Q: What does DFT-r2SCAN give for orthorhombic PbCdAg<sub>2</sub>S<sub>2</sub>Se<sub>2</sub> (Fmm2, No. 42) (remark: without LO-TO splitting)?
A: The top zone-centre optical mode is 267 1/cm.

Q: What does GW (G₀W₀@HSE06) give for monoclinic CdPbBr<sub>2</sub>I<sub>2</sub> (C2/m, No. 12) (+2.25% shear deformation between [010] and [001])?
A: The calculated direct gap E<sub>g</sub>,dir is 4.277 eV.

Task: estimate the DFT-PBEsol result for tetragonal SnAg<sub>4</sub>Sb (P4/mmm, No. 123) ((110) in-plane biaxial strain of +1.5%, no out-of-plane cell relaxation).
Answer: mean density of states in a window of roughly ±0.2 eV centred on E<sub>F</sub> 0.334 states/eV per atom, E(ε) − E(0) 5.518 meV/atom and ⟨σ<sub>∥</sub>⟩ (tension positive) 2.914 GPa

Task: estimate the PET-OMat-S (machine-learned potential) result for CaAlNbIr2 (I-4m2).
Answer: C44 35.83 GPa, VRH Poisson's ratio 0.368, polycrystalline longitudinal elastic wave velocity v<sub>l</sub> 4.443 km s⁻¹, v<sub>t</sub> (polycrystal) 2.033 km s⁻¹ and elastic Debye temperature θ<sub>D</sub> 253.0 K

Q: What does DD-RSH-CAM give for rhombohedral ordered Sc<sub>0.2</sub>In<sub>0.6</sub>Al<sub>0.2</sub>N (R3m, No. 160) (+3% strain along [1-100], no Poisson relaxation)?
A: The calculated band gap is 1.47 eV.

Q: What does DFT (LDA) give for tetragonal SnCeO<sub>4</sub> (P4/nmm, No. 129) (superlattice, 2/2 stacking)?
A: The enthalpy of formation is -2.80 eV per atom.

Task: estimate the MS0 result for Sn6SiO8 (F-43m) (at 2.5 GPa).
Answer: calculated band gap 1.03 eV

Q: What does DFT-r2SCAN give for tetragonal VLiBeO<sub>4</sub> (I-4, No. 82)?
A: The unit cell dimension a is 4.492 angstrom, the unit-cell parameter c is 7.630 angstrom, the mass per unit volume is 2.824 g/cm^3, the ⟨d<sub>NN</sub>⟩ is 1.696 angstrom, the distance from lithium to the closest atom in its first coordination shell is 2.035 angstrom and the longest Li–neighbour distance in the first coordination sphere is 2.035 angstrom.

Q: What does r2SCAN+D4 give for BaZnO2 (Cmcm) (remark: doubtful: it includes the strain energy of another functional's geometry)?
A: The enthalpy of formation is -2.29 eV per atom.

Q: What does DFT-PBEsol give for pseudobrookite-type TiGa<sub>2</sub>O<sub>5</sub>?
A: The cell volume per atom is 11.1 A^3/atom.

Q: What does DFT-PBEsol give for cubic AuNb<sub>3</sub>N (Pm-3m, No. 221)?
A: The cell volume per atom is 14.9 A^3/atom.

Q: What does DFT-PBEsol give for cubic IrNbTaTi (F-43m, No. 216)?
A: The lowest zone-center optical phonon frequency (negative if imaginary) is 157.5 1/cm.